DFT results

SrRh4P3 in #123 by optB86b-vdW (remark: doubtful: it includes the strain energy of another functional's geometry) → ΔEf -0.9 eV/atom
NaBaAgGeS4 in #82 by DFT-PBEsol → ΔEf -1.0 eV/atom
Zr2Mo2C3N in #166 by SevenNet-l3i5 (machine-learned potential) → ΔEf -0.4 eV/atom
NaBe4As3 in #123 by DFT-PBEsol → ΔEf -0.2 eV/atom